Simulation summary

trigonal BaAlAsPO8 (P3m1, no. 156) was studied in HISS+SOC (remark: doubtful: the cell and its end members may not have kept one structure), where its ΔH_mix relative to BaAlP2O8 (P-3m1) and BaAlAs2O8 (P-3m1) equals 11.38 meV atom⁻¹.